Formula & Case & Theory & Work function [eV] \\
\hline
Ti$_{2}$MoAl & slab model of the (110) surface, thickness ~14 Å, W replacing the outermost Ti atoms & HSE06 & 5.11 \\